Formula & Space group & Case & Method & Remark & Substitution energy [eV] \\
\hline
Rb2MgCdF6 & P4/mmm & Br substituting for F (next to 2 Cd), 1 in 18 & mBEEF & doubtful: it includes the strain energy of another functional's geometry & 3.40 \\
β-Al2TiO5 & Cmcm & Fe substituting for Ti, 1 in 6 & PBEsol & - & 6.16 \\
YRuGa$_3$ & Pm$\bar{3}$m & gallium-site aluminum ($\mathrm{Al_{Ga}}$) (14-fold site), 1 of 18 replaced & r2SCAN & - & 0.27 \\
W$_2$VSnS$_8$ & Cm & tungsten-site molybdenum ($\mathrm{Mo_{W}}$) (site 1 of 2), 1 of 4 replaced & HSE06 & doubtful: it includes the strain energy of another functional's geometry & -0.18 \\
gallium(II) iodide & C2/m & gallium-site germanium ($\mathrm{Ge_{Ga}}$), 1 of 8 replaced & SevenNet-0 (machine-learned potential) & doubtful: it includes the strain energy of another functional's geometry & 0.94 \\
Ga8Ge & C2/m & Li substituting for Ga (next to 8 Ga and 1 Ge), 1 in 24 & PBEsol & doubtful & -0.44 \\
Y$_3$AlO & Pm$\bar{3}$m & yttrium-site lanthanum ($\mathrm{La_{Y}}$), 1 of 24 replaced & BEEF-vdW & - & 0.20 \\
TiHf$_2$NbTe$_8$ & P1 & tellurium-site bromine ($\mathrm{Br_{Te}}$) (site 8 of 8), 1 of 16 replaced & r²SCAN+rVV10 & doubtful: it includes the strain energy of another functional's geometry & -0.70 \\
Cd$_6$STe$_5$ & C222 & tellurium-site arsenic ($\mathrm{As_{Te}}$) (site 1 of 3), 1 of 20 replaced & HSE06 & doubtful: it includes the strain energy of another functional's geometry & 1.97 \\
ordered Ga$_{0.25}$Al$_{0.75}$Sb & Pm & gallium-site lead ($\mathrm{Pb_{Ga}}$), 1 of 4 replaced & vdW-DF-cx & doubtful: it includes the strain energy of another functional's geometry & 1.16 \\
CdGeTeO$_6$ & P312 & oxygen-site fluorine ($\mathrm{F_{O}}$), 1 of 18 replaced & PBEsol & - & -0.05 \\
YSc2N3 & P-3m1 & Hf substituting for Sc, 1 in 8 & SevenNet-0 (machine-learned potential) & - & -0.27 \\
Sr$_2$Pd$_4$InAs$_3$ & C222 & strontium-site lanthanum ($\mathrm{La_{Sr}}$), 1 of 6 replaced & HSE06 & - & -1.09 \\
Ni2In3 & P-3m1 & Nb substituting for Ni, 1 in 12 & HSE06 & doubtful & 2.21 \\
SrScSb & I4/mmm & Hf substituting for Sc, 1 in 10 & HSE06 & doubtful: it includes the strain energy of another functional's geometry & 0.78 \\
MgHfZn2 & Fm-3m & Li substituting for Mg, 1 in 8 & SevenNet-0 (machine-learned potential) & - & 0.24 \\
BiInO3 & R3c & Ti substituting for Bi, 1 in 8 & SOGGA & doubtful: it includes the strain energy of another functional's geometry & -2.66 \\
TaSn$_2$S$_2$Se$_4$ & P3m1 & sulfur-site chlorine ($\mathrm{Cl_{S}}$) (next to 3 Ta), 1 of 8 replaced & r²SCAN+D3(BJ) & - & -0.75 \\
PdNb$_2$Se$_6$ & C2/m & selenium-site arsenic ($\mathrm{As_{Se}}$) (site 2 of 3), 1 of 30 replaced & rVV10 & - & 1.21 \\
YCuMnTe$_3$ & Cmcm & manganese-site iron ($\mathrm{Fe_{Mn}}$), 1 of 6 replaced & SevenNet-l3i5 (machine-learned potential) & doubtful: it includes the strain energy of another functional's geometry & 0.66 \\
Cs$_2$Pt$_3$Se$_4$ & Fmmm & selenium-site bromine ($\mathrm{Br_{Se}}$), 1 of 16 replaced & vdW-DF-cx & doubtful: it includes the strain energy of another functional's geometry & 1.02 \\
Cd$_3$Hg$_2$Se$_4$Te & P1 & mercury-site aluminum ($\mathrm{Al_{Hg}}$) (next to 2 Se and 2 Te), 1 of 6 replaced & PET-OMat-S+D3(BJ) (machine-learned potential) & - & -1.03 \\
LaFI2 & - & Bi substituting for La in a sheet, 1 in 9 & r²SCAN+rVV10 & - & 6.10 \\
Sc$_3$SnO & Pm$\bar{3}$m & oxygen-site hydrogen ($\mathrm{H_{O}}$), 1 of 8 replaced & SevenNet-0 (machine-learned potential) & - & 5.43 \\
NaH3N2C2O3 & P21/m & F substituting for O (site 1 of 3), 1 in 12 & r²SCAN+D4 & - & -0.15 \\
K$_2$ZrTaO$_6$ & Fm$\bar{3}$m & zirconium-site tin ($\mathrm{Sn_{Zr}}$), 1 of 4 replaced & HSE06 & - & 6.04 \\
InSiTe$_3$ & P$\bar{3}$1m & indium-site calcium ($\mathrm{Ca_{In}}$), 1 of 6 replaced & HSE06 & doubtful: it includes the strain energy of another functional's geometry & -1.64 \\
TaCu$_2$Al & P4mm & aluminum-site cadmium ($\mathrm{Cd_{Al}}$), 1 of 8 replaced & optPBE-vdW & - & 1.40 \\
Hf$_6$NiTe$_2$ & P31m & tellurium-site bromine ($\mathrm{Br_{Te}}$), 1 of 6 replaced & HSE06 & - & 2.16 \\
TiAl3-type Pd$_3$In & - & palladium-site titanium ($\mathrm{Ti_{Pd}}$) (site 2 of 2), 1 of 24 replaced & r2SCAN & - & -0.49 \\
ZnTe & P6422 & W substituting for Zn, 1 in 12 & PET-OMat-S (machine-learned potential) & - & 4.28 \\
hexagonal YGaO$_3$ & P6$_3$cm & gallium-site manganese ($\mathrm{Mn_{Ga}}$), 1 of 6 replaced & r²SCAN+rVV10 & - & -0.20 \\